compound; symmetry; case; functional; remark; result
monoclinic Mg2La8In; C2/m; -; hybrid DFT (HSE06); -; electronic DOS in a window of about ±0.4 eV centered on the Fermi energy 0.884 states/eV per atom
hexagonal TiS (titanium monosulfide); P6_3/mmc; Se-for-S substitution (Se_S), Se doping level: 4.17%; DFT (r2SCAN); -; electronic DOS in a window of about ±0.4 eV centered on the Fermi energy 0.615 states/eV per atom
trigonal Zr4SnSe5Te5; P3m1; neutral Se vacancy (V_Se) (site 1 of 5), 45-atom simulation cell; r²SCAN+D3(BJ)-ATM; -; electronic DOS in a window of about ±0.4 eV centered on the Fermi energy 0.328 states/eV per atom
orthorhombic Mo4MnB2Si; Fmmm; Fe-for-Mo substitution (Fe_Mo), 1 of 16 replaced; hybrid DFT (HSE06); not the ground state; "electronic DOS in a window of about ±0.4 eV centered on the Fermi energy 0.379 states/eV per atom; spin polarization around the Fermi energy 21.83 %; net spin magnetic moment per cell 14.68 μB; maximum atom-resolved spin moment 3.283 μB"
tetragonal BaMn2As2 (barium manganese arsenide); I4/mmm; Y-for-Ba substitution (Y_Ba), 1 of 5 replaced; DFT (PBEsol); -; "electronic DOS in a window of about ±0.4 eV centered on the Fermi energy 0.697 states/eV per atom; net spin magnetic moment per cell 0.000 μB; maximum atom-resolved spin moment 3.275 μB"
monoclinic Hf2Zr2N3; Cm; S-for-N substitution (S_N) (site 3 of 6), 1 of 18 replaced; DFT (PBEsol); doubtful: the cells may differ in a second way, such as a distortion that only some of them made, so their differences needn't come from the stated change; electronic DOS in a window of about ±0.4 eV centered on the Fermi energy 0.428 states/eV per atom
Mg2YAg; F-43m; neutral Y-on-Mg antisite (next to 4 Mg and 4 Y), 32-atom cell; DFT (r2SCAN); -; electronic DOS in a window of about ±0.4 eV centered on the Fermi energy 0.491 states/eV per atom
CeC3O6H3; R3m; neutral H vacancy, 26-atom cell; OFR2; -; "electronic DOS in a window of about ±0.4 eV centered on the Fermi energy 0.296 states/eV per atom; spin polarization around the Fermi energy 75.36 %; net spin magnetic moment per cell 2.999 μB; maximum atom-resolved spin moment 0.936 μB"
CrRu2Co; P4/mmm; -; DFT (PBEsol); -; "electronic DOS in a window of about ±0.4 eV centered on the Fermi energy 1.122 states/eV per atom; maximum atom-resolved spin moment 0.458 μB"
tetragonal Ag3SiTe4; I-42m; Se-for-Te substitution (Se_Te), 1 of 16 replaced; hybrid DFT (HSE06); -; electronic DOS in a window of about ±0.4 eV centered on the Fermi energy 0.465 states/eV per atom
hexagonal W2Ru3Co3; P-6m2; neutral antisite W on the Co sublattice (W_Co), 24-atom simulation cell; DFT (r2SCAN); -; electronic DOS in a window of about ±0.4 eV centered on the Fermi energy 0.836 states/eV per atom
tetragonal Mg3Sc12Zr; P4/mmm; -; DFT (PBEsol); -; electronic DOS in a window of about ±0.4 eV centered on the Fermi energy 1.604 states/eV per atom